First-principles data

LaRhPdSi2 (space group #119) by r2SCAN (remark: metallic, and in good metals electrons carry most of the heat) → Pugh's ductility index (B/G) 2.91, longitudinal sound velocity 4.96 km s⁻¹, transverse speed of sound 2.41 km s⁻¹, average sound velocity 2.71 km s⁻¹, Debye temperature 309 K, amorphous limit of the lattice thermal conductivity 0.80 W m⁻¹ K⁻¹
Hf3PdPt2ZnIn2 (space group Amm2) by r2SCAN (remark: metallic, and in good metals electrons carry most of the heat) → Pugh's ductility index (B/G) 2.17, longitudinal sound velocity 4.31 km s⁻¹, transverse speed of sound 2.30 km s⁻¹, average sound velocity 2.57 km s⁻¹, Debye temperature 290 K, amorphous limit of the lattice thermal conductivity 0.71 W m⁻¹ K⁻¹
W2Fe3P (space group #194) by r2SCAN (remark: metallic, and in good metals electrons carry most of the heat) → Pugh's ductility index (B/G) 2.00, longitudinal sound velocity 5.62 km s⁻¹, transverse speed of sound 3.08 km s⁻¹, average sound velocity 3.43 km s⁻¹, Debye temperature 441 K, amorphous limit of the lattice thermal conductivity 1.2 W m⁻¹ K⁻¹
Zr3Ru4Al (space group #166) by r2SCAN (remark: metallic, and in good metals electrons carry most of the heat) → Pugh's ductility index (B/G) 2.15, longitudinal sound velocity 6.01 km s⁻¹, transverse speed of sound 3.22 km s⁻¹, average sound velocity 3.60 km s⁻¹, Debye temperature 422 K, amorphous limit of the lattice thermal conductivity 1.1 W m⁻¹ K⁻¹
NdNbO4 (space group C2/c) by r2SCAN → Pugh's ductility index (B/G) 2.55, longitudinal sound velocity 5.53 km s⁻¹, transverse speed of sound 2.80 km s⁻¹, average sound velocity 3.14 km s⁻¹, Debye temperature 394 K, amorphous limit of the lattice thermal conductivity 1.1 W m⁻¹ K⁻¹
Pd9Au2In (space group #123) by r2SCAN (remark: metallic, and in good metals electrons carry most of the heat) → Pugh's ductility index (B/G) 3.86, longitudinal sound velocity 4.23 km s⁻¹, transverse speed of sound 1.86 km s⁻¹, average sound velocity 2.10 km s⁻¹, Debye temperature 249 K, amorphous limit of the lattice thermal conductivity 0.71 W m⁻¹ K⁻¹
AgMg2SnSe4 (space group #121) by r2SCAN+rVV10 (remark: metallic, and in good metals electrons carry most of the heat) → Pugh's ductility index (B/G) 8.69, longitudinal sound velocity 3.52 km s⁻¹, transverse speed of sound 1.11 km s⁻¹, average sound velocity 1.27 km s⁻¹, Debye temperature 124 K, amorphous limit of the lattice thermal conductivity 0.35 W m⁻¹ K⁻¹
YScCu10 (space group #47) by r2SCAN (remark: metallic, and in good metals electrons carry most of the heat) → Pugh's ductility index (B/G) 2.51, longitudinal sound velocity 5.10 km s⁻¹, transverse speed of sound 2.60 km s⁻¹, average sound velocity 2.91 km s⁻¹, Debye temperature 359 K, amorphous limit of the lattice thermal conductivity 0.98 W m⁻¹ K⁻¹
Sc6ZnAl3 (space group #11) by r2SCAN (remark: metallic, and in good metals electrons carry most of the heat) → Pugh's ductility index (B/G) 1.90, longitudinal sound velocity 6.10 km s⁻¹, transverse speed of sound 3.39 km s⁻¹, average sound velocity 3.78 km s⁻¹, Debye temperature 413 K, amorphous limit of the lattice thermal conductivity 0.96 W m⁻¹ K⁻¹
C12H9ClFNO3 (space group P-1) by r2SCAN+rVV10 → Pugh's ductility index (B/G) 2.29, longitudinal sound velocity 3.72 km s⁻¹, transverse speed of sound 1.96 km s⁻¹, average sound velocity 2.19 km s⁻¹, Debye temperature 307 K, amorphous limit of the lattice thermal conductivity 0.94 W m⁻¹ K⁻¹
Ag5Cl5F2 (space group C2/m) by r2SCAN (remark: metallic, and in good metals electrons carry most of the heat) → Pugh's ductility index (B/G) 3.59, longitudinal sound velocity 2.91 km s⁻¹, transverse speed of sound 1.31 km s⁻¹, average sound velocity 1.48 km s⁻¹, Debye temperature 161 K, amorphous limit of the lattice thermal conductivity 0.41 W m⁻¹ K⁻¹
Sc3IrGa3Ge2 (space group P-62m) by r2SCAN (remark: metallic, and in good metals electrons carry most of the heat) → Pugh's ductility index (B/G) 1.54, longitudinal sound velocity 5.39 km s⁻¹, transverse speed of sound 3.18 km s⁻¹, average sound velocity 3.52 km s⁻¹, Debye temperature 405 K, amorphous limit of the lattice thermal conductivity 0.98 W m⁻¹ K⁻¹
Pd3Ge (space group #63) by r2SCAN (remark: metallic, and in good metals electrons carry most of the heat) → Pugh's ductility index (B/G) 4.05, longitudinal sound velocity 4.45 km s⁻¹, transverse speed of sound 1.92 km s⁻¹, average sound velocity 2.17 km s⁻¹, Debye temperature 262 K, amorphous limit of the lattice thermal conductivity 0.76 W m⁻¹ K⁻¹
BaAu2Ge (space group I-4m2) by r2SCAN (remark: metallic, and in good metals electrons carry most of the heat) → Pugh's ductility index (B/G) 3.61, longitudinal sound velocity 2.96 km s⁻¹, transverse speed of sound 1.33 km s⁻¹, average sound velocity 1.50 km s⁻¹, Debye temperature 149 K, amorphous limit of the lattice thermal conductivity 0.35 W m⁻¹ K⁻¹
HgAu2F8 (space group #124) by r2SCAN → Pugh's ductility index (B/G) 1.50, longitudinal sound velocity 2.54 km s⁻¹, transverse speed of sound 1.51 km s⁻¹, average sound velocity 1.67 km s⁻¹, Debye temperature 198 K, amorphous limit of the lattice thermal conductivity 0.49 W m⁻¹ K⁻¹
MgNiPdF6 (space group #102) by r2SCAN+U → Pugh's ductility index (B/G) 3.16, longitudinal sound velocity 5.78 km s⁻¹, transverse speed of sound 2.73 km s⁻¹, average sound velocity 3.07 km s⁻¹, Debye temperature 399 K, amorphous limit of the lattice thermal conductivity 1.2 W m⁻¹ K⁻¹
CaRhPdSn2 (space group #129) by r2SCAN (remark: metallic, and in good metals electrons carry most of the heat) → Pugh's ductility index (B/G) 3.13, longitudinal sound velocity 4.25 km s⁻¹, transverse speed of sound 2.01 km s⁻¹, average sound velocity 2.26 km s⁻¹, Debye temperature 242 K, amorphous limit of the lattice thermal conductivity 0.59 W m⁻¹ K⁻¹
TaNb2Te6 (space group #8) by r2SCAN+rVV10 (remark: metallic, and in good metals electrons carry most of the heat) → Pugh's ductility index (B/G) 1.55, longitudinal sound velocity 3.11 km s⁻¹, transverse speed of sound 1.83 km s⁻¹, average sound velocity 2.03 km s⁻¹, Debye temperature 202 K, amorphous limit of the lattice thermal conductivity 0.42 W m⁻¹ K⁻¹
chalcopyrite ZnSnP2 (space group I-42d) by r2SCAN → Pugh's ductility index (B/G) 1.69, longitudinal sound velocity 5.40 km s⁻¹, transverse speed of sound 3.11 km s⁻¹, average sound velocity 3.45 km s⁻¹, Debye temperature 363 K, amorphous limit of the lattice thermal conductivity 0.81 W m⁻¹ K⁻¹; vs lab value: Debye temperature 352 K (chalcopyrite)
ordered LaCoSn0.5Si0.5 (space group #99) by r2SCAN (remark: metallic, and in good metals electrons carry most of the heat) → Pugh's ductility index (B/G) 1.74, longitudinal sound velocity 3.94 km s⁻¹, transverse speed of sound 2.25 km s⁻¹, average sound velocity 2.50 km s⁻¹, Debye temperature 263 K, amorphous limit of the lattice thermal conductivity 0.59 W m⁻¹ K⁻¹
HfTi4Fe5 (space group P4/mmm) by r2SCAN (remark: metallic, and in good metals electrons carry most of the heat) → Pugh's ductility index (B/G) 1.79, longitudinal sound velocity 6.53 km s⁻¹, transverse speed of sound 3.69 km s⁻¹, average sound velocity 4.10 km s⁻¹, Debye temperature 517 K, amorphous limit of the lattice thermal conductivity 1.4 W m⁻¹ K⁻¹
V5Mo7 (space group #12) by r2SCAN (remark: metallic, and in good metals electrons carry most of the heat) → Pugh's ductility index (B/G) 2.70, longitudinal sound velocity 6.40 km s⁻¹, transverse speed of sound 3.19 km s⁻¹, average sound velocity 3.58 km s⁻¹, Debye temperature 436 K, amorphous limit of the lattice thermal conductivity 1.2 W m⁻¹ K⁻¹
Sc4Pd3In (space group #166) by r2SCAN (remark: metallic, and in good metals electrons carry most of the heat) → Pugh's ductility index (B/G) 2.90, longitudinal sound velocity 4.82 km s⁻¹, transverse speed of sound 2.34 km s⁻¹, average sound velocity 2.63 km s⁻¹, Debye temperature 294 K, amorphous limit of the lattice thermal conductivity 0.74 W m⁻¹ K⁻¹
C12H22CoN4O6 (space group #2) by r2SCAN+rVV10 → Pugh's ductility index (B/G) 2.04, longitudinal sound velocity 4.20 km s⁻¹, transverse speed of sound 2.28 km s⁻¹, average sound velocity 2.55 km s⁻¹, Debye temperature 374 K, amorphous limit of the lattice thermal conductivity 1.2 W m⁻¹ K⁻¹
DyHg2 (space group #191) by r2SCAN (remark: metallic, and in good metals electrons carry most of the heat) → Pugh's ductility index (B/G) 2.21, longitudinal sound velocity 3.02 km s⁻¹, transverse speed of sound 1.60 km s⁻¹, average sound velocity 1.79 km s⁻¹, Debye temperature 186 K, amorphous limit of the lattice thermal conductivity 0.42 W m⁻¹ K⁻¹
Mg2FeNb2O8 (space group #15) by r2SCAN+U → Pugh's ductility index (B/G) 2.30, longitudinal sound velocity 6.89 km s⁻¹, transverse speed of sound 3.62 km s⁻¹, average sound velocity 4.04 km s⁻¹, Debye temperature 538 K, amorphous limit of the lattice thermal conductivity 1.6 W m⁻¹ K⁻¹
Hg2GeSiAs4 (space group I-4) by r2SCAN+rVV10 → Pugh's ductility index (B/G) 2.06, longitudinal sound velocity 4.03 km s⁻¹, transverse speed of sound 2.19 km s⁻¹, average sound velocity 2.44 km s⁻¹, Debye temperature 250 K, amorphous limit of the lattice thermal conductivity 0.56 W m⁻¹ K⁻¹
Ca3Ir (space group #62) by r2SCAN (remark: metallic, and in good metals electrons carry most of the heat) → Pugh's ductility index (B/G) 1.80, longitudinal sound velocity 3.76 km s⁻¹, transverse speed of sound 2.12 km s⁻¹, average sound velocity 2.36 km s⁻¹, Debye temperature 229 K, amorphous limit of the lattice thermal conductivity 0.47 W m⁻¹ K⁻¹
Au7Ge (space group Fm-3m) by r2SCAN (remark: metallic, and in good metals electrons carry most of the heat) → Pugh's ductility index (B/G) 8.60, longitudinal sound velocity 3.07 km s⁻¹, transverse speed of sound 0.97 km s⁻¹, average sound velocity 1.11 km s⁻¹, Debye temperature 127 K, amorphous limit of the lattice thermal conductivity 0.41 W m⁻¹ K⁻¹
Sc3Al3C2O5 (space group #194) by r2SCAN → Pugh's ductility index (B/G) 1.57, longitudinal sound velocity 9.89 km s⁻¹, transverse speed of sound 5.80 km s⁻¹, average sound velocity 6.43 km s⁻¹, Debye temperature 858 K, amorphous limit of the lattice thermal conductivity 2.4 W m⁻¹ K⁻¹
Y3Al11 (space group #71) by r2SCAN (remark: metallic, and in good metals electrons carry most of the heat) → Pugh's ductility index (B/G) 1.96, longitudinal sound velocity 6.28 km s⁻¹, transverse speed of sound 3.46 km s⁻¹, average sound velocity 3.86 km s⁻¹, Debye temperature 428 K, amorphous limit of the lattice thermal conductivity 1.0 W m⁻¹ K⁻¹
Pr2BiO2 (space group #139) by r2SCAN (remark: metallic, and in good metals electrons carry most of the heat) → Pugh's ductility index (B/G) 2.09, longitudinal sound velocity 3.82 km s⁻¹, transverse speed of sound 2.07 km s⁻¹, average sound velocity 2.31 km s⁻¹, Debye temperature 241 K, amorphous limit of the lattice thermal conductivity 0.55 W m⁻¹ K⁻¹